First-principles data

the Cu-Au compound Cu3Au (P63/mmc, No. 194) was studied in DFT-r2SCAN, where its states at the Fermi level per eV per atom of its element (Cu 3d) equals 0.10 and its states at the Fermi level per eV per atom of its element (Au 5d) equals 0.096.
Within DFT-r2SCAN, strontium gallium germanide (Sr2Ga3Ge) (Fmmm, No. 69) is found to have a states at the Fermi level per eV per atom of its element (Sr 4d) of 0.30, a states at the Fermi level per eV per atom of its element (Ga 4s) of 0.002, a states at the Fermi level per eV per atom of its element (Ga 4p) of 0.17, a states at the Fermi level per eV per atom of its element (Ge 4s) of 0.003 and a states at the Fermi level per eV per atom of its element (Ge 4p) of 0.17.
EuNpP2O8 (P-1, No. 2) was studied in r²SCAN+U, where its states at the Fermi level per eV per atom of its element (Eu 5d) equals 0.015, its states at the Fermi level per eV per atom of its element (Eu 4f) equals 4.83, its states at the Fermi level per eV per atom of its element (Np 6d) equals 0.036, its states at the Fermi level per eV per atom of its element (Np 5f) equals 4.33, its states at the Fermi level per eV per atom of its element (P 3p) equals 0.007 and its states at the Fermi level per eV per atom of its element (O 2p) equals 0.047.
rhodium tin phosphide (Rh4Sn3P) (Pm, No. 6) was studied in DFT-r2SCAN, where its states at the Fermi level per eV per atom of its element (Rh 4d) equals 0.46, its states at the Fermi level per eV per atom of its element (Sn 5s) equals 0.051, its states at the Fermi level per eV per atom of its element (Sn 5p) equals 0.34 and its states at the Fermi level per eV per atom of its element (P 3p) equals 0.35.
Ni12Pd2Si7 (P-6) was studied in DFT-r2SCAN, where its states at the Fermi level per eV per atom of its element (Ni 3d) equals 0.34, its states at the Fermi level per eV per atom of its element (Pd 4d) equals 0.17 and its states at the Fermi level per eV per atom of its element (Si 3p) equals 0.22.
barium copper arsenide (BaCu5As3) (Cmcm, No. 63) was studied in DFT-r2SCAN, where its states at the Fermi level per eV per atom of its element (Ba 5d) equals 0.20, its states at the Fermi level per eV per atom of its element (Cu 3d) equals 0.19, its states at the Fermi level per eV per atom of its element (As 4s) equals 0.037 and its states at the Fermi level per eV per atom of its element (As 4p) equals 0.56.
LaGeI (P-3m1, No. 164) was studied in r²SCAN+rVV10, where its states at the Fermi level per eV per atom of its element (La 5d) equals 0.57, its states at the Fermi level per eV per atom of its element (La 4f) equals 0.13, its states at the Fermi level per eV per atom of its element (Ge 4s) equals 0.034, its states at the Fermi level per eV per atom of its element (Ge 4p) equals 0.27 and its states at the Fermi level per eV per atom of its element (I 5p) equals 0.047.
Within DFT-r2SCAN, the Sc-Pd-Ag-Au compound Sc4Pd2AgAu (R-3m, No. 166) is found to have a states at the Fermi level per eV per atom of its element (Sc 3d) of 0.84, a states at the Fermi level per eV per atom of its element (Pd 4d) of 0.22, a states at the Fermi level per eV per atom of its element (Ag 4d) of 0.072 and a states at the Fermi level per eV per atom of its element (Au 5d) of 0.12.
Within DFT-r2SCAN, La2IrPt3Sn4 (P-4m2) is found to have a states at the Fermi level per eV per atom of its element (La 5d) of 0.76, a states at the Fermi level per eV per atom of its element (La 4f) of 0.10, a states at the Fermi level per eV per atom of its element (Ir 5d) of 1.17, a states at the Fermi level per eV per atom of its element (Pt 5d) of 0.30, a states at the Fermi level per eV per atom of its element (Sn 5s) of 0.032 and a states at the Fermi level per eV per atom of its element (Sn 5p) of 0.35.
Within DFT-r2SCAN, zirconium chromium silicide (ZrCrSi) (P4/nmm, No. 129) is found to have a states at the Fermi level per eV per atom of its element (Zr 4d) of 0.47, a states at the Fermi level per eV per atom of its element (Cr 3d) of 0.40 and a states at the Fermi level per eV per atom of its element (Si 3p) of 0.14.
Within DFT-r2SCAN, the Ho-Cu-Ag compound HoCu4Ag (F-43m, No. 216) is found to have a states at the Fermi level per eV per atom of its element (Ho 5d) of 1.09, a states at the Fermi level per eV per atom of its element (Cu 3d) of 0.18 and a states at the Fermi level per eV per atom of its element (Ag 4d) of 0.026.
Within DFT-r2SCAN, magnesium palladium copper boride (Mg2Pd4Cu2B) (I4/mmm, No. 139) is found to have a states at the Fermi level per eV per atom of its element (Pd 4d) of 0.21, a states at the Fermi level per eV per atom of its element (Cu 3d) of 0.12 and a states at the Fermi level per eV per atom of its element (B 2p) of 0.52.
yttrium zirconium germanide (Y2ZrGe2) (P4/mbm, No. 127) was studied in DFT-r2SCAN, where its states at the Fermi level per eV per atom of its element (Y 4d) equals 0.67, its states at the Fermi level per eV per atom of its element (Zr 4d) equals 1.05, its states at the Fermi level per eV per atom of its element (Ge 4s) equals 0.012 and its states at the Fermi level per eV per atom of its element (Ge 4p) equals 0.20.
the Ta-Mo compound TaMo6 (I4/mmm, No. 139) was studied in DFT-r2SCAN, where its states at the Fermi level per eV per atom of its element (Ta 5d) equals 0.28 and its states at the Fermi level per eV per atom of its element (Mo 4d) equals 0.33.
Within DFT-r2SCAN, Ti3Ru4Al (R-3m) is found to have a states at the Fermi level per eV per atom of its element (Ti 3d) of 0.44, a states at the Fermi level per eV per atom of its element (Ru 4d) of 0.33 and a states at the Fermi level per eV per atom of its element (Al 3p) of 0.35.
Within DFT-r2SCAN, the Co-Ir compound Co2Ir (P6/mmm, No. 191) is found to have a states at the Fermi level per eV per atom of its element (Co 3d) of 0.54 and a states at the Fermi level per eV per atom of its element (Ir 5d) of 0.54.